First-principles data

| compound | case | functional | remark | log10 of the uptake rate ratio, surface-oxidized Mo versus SiO<sub>2</sub>, 150 °C | log10 of the uptake rate ratio, surface-oxidized Mo versus SiO<sub>2</sub>, 250 °C | log10 of the uptake rate ratio, surface-oxidized Mo versus SiO<sub>2</sub>, 350 °C |
|---|---|---|---|---|---|---|
| amorphous MoO3 with 4.1 OH per nm² (a model of molybdenum's native oxide) versus amorphous SiO2 with 4.1 OH per nm² | initial uptake of Mo(CO)6 with no inhibitor, precursor at 10 Pa | transition-state theory on rev-vdW-DF2//r2SCAN+rVV10 (no better than guessing on published processes) | this method missed its lab check on sticking probabilities; first steps on ideal surfaces, not a film's selectivity; one patch of a glass that a learned potential made; the slab has a lower form; this approach missed its lab check on selectivity; uptake on oxidised Mo is rough | -3.2 | -2.6 | -2.1 |